Simulation summary

ordered YSi0.5Ge0.5 (Amm2), (3,3) superlattice; PET-OMAD-S (machine-learned potential); volume: 22 Å³/atom
GdYAl4 (F-43m), 1 + 1 superlattice; MACE-MPA-0 (machine-learned potential); volume: 21 Å³/atom
PdCo5 (P-6m2); SevenNet-l3i5 (machine-learned potential); volume: 12 Å³/atom
AuAgP2O4 (Pm), (1,1) superlattice; HSE06+D3; volume: 16 Å³/atom